DFT results

Q: What does r2SCAN with HSE06 band edges give for La on Si(111)?
A: The n-type Schottky barrier height is 0.128 eV and the p-type Schottky barrier height is 0.991 eV.
When La on Si is measured, the Schottky barrier for electrons is 0.4 eV (n-type) and the Schottky barrier for holes is 0.7 eV (p-type).

Q: What does r2SCAN+rVV10 with HSE06 band edges give for P63/mmc PtSb(10-10) on Fm-3m Li2Te(111), fit 2 (remark: this method failed a lab check: a barrier's change between two metals on one substrate)?
A: The n-type Schottky barrier height is 1.89 eV and the p-type Schottky barrier height is 1.03 eV.

Q: What does r2SCAN+rVV10 with HSE06 band edges give for In (101) [I4/mmm] on a Si (111) [Fd-3m] substrate (remark: this method failed a lab check: a barrier's change between two metals on one substrate)?
A: The n-type Schottky barrier height is 0.743 eV and the p-type Schottky barrier height is 0.373 eV.
Experiment gives In on Si a Schottky barrier for electrons of 0.66 eV (n-type Si, electrochemically deposited polycrystalline metal, I-V).

Task: estimate the r2SCAN+rVV10 with HSE06 band edges result for Ti₂AlC (0001) [P6₃/mmc] on an AlGaN₂ (010) [Pmc2₁] [wurtzite (10-10)] substrate (remark: this method failed a lab check: a barrier's change between two metals on one substrate).
Answer: n-type Schottky barrier height 1.60 eV and p-type Schottky barrier height 2.79 eV

Q: What does r2SCAN+rVV10 with HSE06 band edges give for RuAl (111) [Pm-3m] on a Cu₂HgSiS₄ (010) [Pmn2₁] substrate (remark: this method failed a lab check: a barrier's change between two metals on one substrate)?
A: The n-type Schottky barrier height is 0.471 eV and the p-type Schottky barrier height is 1.17 eV.

Task: estimate the r2SCAN+rVV10 with HSE06 band edges result for I4/mmm Pt2Si(101) on P42/nmc ZrO2(001) (remark: this method failed a lab check: a barrier's change between two metals on one substrate).
Answer: n-type Schottky barrier height 1.15 eV and p-type Schottky barrier height 4.54 eV

Q: What does r2SCAN+rVV10 with HSE06 band edges give for PtIn₂ (111) [Fm-3m] on a ZnSe (111)A [F-43m] substrate, lattice match 2 (remark: this method failed a lab check: a barrier's change between two metals on one substrate)?
A: The n-type Schottky barrier height is 1.16 eV and the p-type Schottky barrier height is 1.18 eV.

Q: What does r2SCAN with HSE06 band edges give for the Si (100)/ZrSi interface?
A: The n-type Schottky barrier height is 0.437 eV and the p-type Schottky barrier height is 0.682 eV.

Q: What does r2SCAN+rVV10 with HSE06 band edges give for V₂C (110) [Pbcn] on a SnSe (111) [Cmcm] substrate (remark: this method failed a lab check: a barrier's change between two metals on one substrate)?
A: The n-type Schottky barrier height is 0.0209 eV and the p-type Schottky barrier height is 0.469 eV.

Task: estimate the r2SCAN with hybrid band edges result for amorphous Ta0.6Nd0.4O1.28N0.55 on 4H-SiC (remark: a learned potential made the glass; this method failed a lab check: barrier for electrons; 4f levels left out).
Answer: conduction band discontinuity (insulator relative to the semiconductor) -0.441 eV

Q: What does r2SCAN+rVV10 with HSE06 band edges give for DyH₂ (110) [Fm-3m] on a CaS (100) [Fm-3m] substrate (remark: this method failed a lab check: a barrier's change between two metals on one substrate; 4f levels left out)?
A: The n-type Schottky barrier height is 0.247 eV and the p-type Schottky barrier height is 3.15 eV.

Q: What does r2SCAN+rVV10 with HSE06 band edges give for Pm-3m SrMg(110) on Fm-3m SrF2(111), fit 4 (remark: this method failed a lab check: a barrier's change between two metals on one substrate)?
A: The n-type Schottky barrier height is 1.63 eV and the p-type Schottky barrier height is 7.44 eV.

Q: What does r2SCAN+rVV10 with HSE06 band edges give for ScSe (100) [Fm-3m] on a Ba₂CaWO₆ (110) [I4/m] substrate (remark: this method failed a lab check: a barrier's change between two metals on one substrate)?
A: The n-type Schottky barrier height is 0.251 eV and the p-type Schottky barrier height is 3.99 eV.

Task: estimate the r2SCAN+rVV10 with HSE06 band edges result for P-3m1 Ni2In3(01-11) on I-42m Cu2CdSnTe4(001) (remark: this method failed a lab check: a barrier's change between two metals on one substrate).
Answer: n-type Schottky barrier height 0.253 eV and p-type Schottky barrier height 0.259 eV

Q: What does r2SCAN+rVV10 with HSE06 band edges give for the ZrN (100)/monolayer GeSe junction (remark: this method failed a lab check: a barrier's change between two contacts, against spectra)?
A: The n-type Schottky barrier height is 0.199 eV and the p-type Schottky barrier height is 1.67 eV.

Task: estimate the r2SCAN+rVV10 with HSE06 band edges result for Ru₄Si₃ (001) [Pnma] on an AlGaN₂ (010) [Pmc2₁] [wurtzite (10-10)] substrate (remark: this method failed a lab check: a barrier's change between two metals on one substrate).
Answer: n-type Schottky barrier height 1.90 eV and p-type Schottky barrier height 2.49 eV

Q: What does r2SCAN+rVV10 with HSE06 band edges give for the NbSe₂/monolayer phosphorene junction (remark: this method failed a lab check: a barrier's change between two contacts, against spectra)?
A: The n-type Schottky barrier height is 1.32 eV and the p-type Schottky barrier height is 0.201 eV.

Task: estimate the r2SCAN with HSE06 band edges result for the CdSe (10-10)/Eu interface (remark: this method failed a lab check: a barrier's change between two contacts on one III–V crystal; this method failed a lab check: a barrier's change between two nitrides or other such compounds on Si or Ge).
Answer: n-type Schottky barrier height -0.724 eV and p-type Schottky barrier height 2.14 eV

Task: estimate the r2SCAN+rVV10 with HSE06 band edges result for the Cr (110)/monolayer PtSe₂ junction (remark: the sheet didn't stay whole; this method failed a lab check: a barrier's change between two contacts, against spectra).
Answer: n-type Schottky barrier height 1.27 eV and p-type Schottky barrier height 0.473 eV

Task: estimate the r2SCAN+rVV10 with HSE06 band edges result for Ru(0001) on CuAlO2(01−12) (delafossite structure).
Answer: n-type Schottky barrier height 1.73 eV

Task: estimate the r2SCAN+rVV10 with HSE06 band edges result for Zr (0001) deposited on Sr-ended orthorhombic perovskite-type SrHfO₃ (101).
Answer: n-type Schottky barrier height 1.32 eV

Task: estimate the r2SCAN+rVV10 with HSE06 band edges result for LaPt₂ (100) [Fd-3m] on a CaO (100) [Fm-3m] substrate (remark: this method failed a lab check: a barrier's change between two metals on one substrate).
Answer: n-type Schottky barrier height 1.82 eV and p-type Schottky barrier height 3.50 eV

Task: estimate the r2SCAN+rVV10 with HSE06 band edges result for Cs (110) [Im-3m] on a ZnS (110) [F-43m] substrate (remark: this method failed a lab check: a barrier's change between two metals on one substrate).
Answer: n-type Schottky barrier height 0.543 eV and p-type Schottky barrier height 2.86 eV

Q: What does r2SCAN+rVV10 with HSE06 band edges give for BaNbO₃ (110) [Pm-3m] on a CaO (100) [Fm-3m] substrate (remark: this method failed a lab check: a barrier's change between two metals on one substrate)?
A: The n-type Schottky barrier height is 1.42 eV and the p-type Schottky barrier height is 3.89 eV.